DFT results

Cs4Sn2Br3ClI4 [C2/m] by B1WC -> calculated band gap 1.96 eV
EuMg2Si2 [Fmmm] by BEEF-vdW -> calculated band gap 0.00 eV